pyrite-type magnesium ditelluride (No. 205), element: Te | r2SCAN+rVV10, harmonic | root-mean-square displacement of Te along one axis at 298 K by r2SCAN with dispersion forces 0.102 Å
NaCl-type magnesium telluride, element: Te | r2SCAN+rVV10, harmonic | root-mean-square displacement of Te along one axis at 298 K by r2SCAN with dispersion forces 0.101 Å